compound & case & theory & remark & vacancy formation energy of W [eV] & E^f$_{SIA}$ (W) [eV] \\
\hline
W self-diffusion along the coherent interface of W(001) with TiN(001) & matched at 1:1 surface cells, rotated by 0°, TiN strained by 5.9% and 5.9% & r2SCAN meta-GGA & this method missed its lab check; an idealized interface & 3.08 & 7.50 \\